Simulation summary

AlGeAs in Imm2 was studied in perturbation theory for phonon-assisted absorption (PBEsol, moved to HSE06's band edges), where its phonon-assisted α for ħω just above E_g equals 13.1 per cm and its phonon-assisted optical absorption coefficient α at 0.2 eV above the band gap (T = 10 K) equals 4.1 per cm.